Computed values

Q: What does r²SCAN give for intermetallic Zr₅Ti₄Ir₄(110) surface (No. 87) (22.4 Å film)?
A: The density of states within about 0.2 eV of the Fermi level is 0.876 states/eV per atom.

Task: estimate the HSE06+D3 result for a sheet of HfZrSnS6 (R3) (1 layer).
Answer: mean distance to the nearest neighbour 2.549 Å, height between the outermost atoms 2.897 Å and lattice constant a 6.326 Å

Task: estimate the MGGAC result for a (001) film of Ti2Nb (about 13 Å thick, with Zr for the outermost Ti).
Answer: density of states within about 0.2 eV of the Fermi level 1.497 states/eV per atom

Q: What does GGA-PBEsol give for intermetallic Pd₂In₃ (No. 12)?
A: The volume is 19.6 Å³/atom.

Q: What does DFT-LDA give for the Ir(Ti) defect (12-fold site) in titanium selenide (Ti₅Se₄) (No. 87) (1 in 15)?
A: The density of states within about 0.4 eV of the Fermi level is 0.806 states/eV per atom.

Task: estimate the SevenNet-l3i5 (machine-learned potential) result for zirconium niobium silicide (Zr₂NbSi₂) (No. 127).
Answer: formation energy -0.84 eV/atom

Q: What does HSE give for the neutral Va(Bi) defect in Sr₂ZnAsBi (No. 36) (30-atom cell)?
A: The calculated widest gap near the Fermi level is 0.620 eV and the calculated gap between filled and empty levels is 0.000 eV.

Task: estimate the BEEF-vdW result for the neutral Mo(W) defect in tungsten molybdenum nitride (WMo₅N₃) (No. 156) (36-atom cell).
Answer: density of states within about 0.4 eV of the Fermi level 0.597 states/eV per atom

Task: estimate the HSE result for Ti substituting for Rh in AcRhH6 (R-3m) (1 in 4).
Answer: substitution energy 2.33 eV

Q: What does HSE give for CaCo₂SiGe (No. 107)?
A: The elastic constant C33 is 163.1 GPa, the elastic constant C44 is 83.63 GPa and the Poisson's ratio (Hill average) is 0.195.

Task: estimate the SevenNet-l3i5 (machine-learned potential) result for iron selenide (Fe₉Se₈) (No. 225).
Answer: formation energy -0.15 eV/atom

Q: What does GGA-PBEsol give for the neutral Va(Ga) defect (9-fold site) in intermetallic CaCoGa₆ (No. 123) (32-atom cell)?
A: The density of states within about 0.4 eV of the Fermi level is 0.484 states/eV per atom.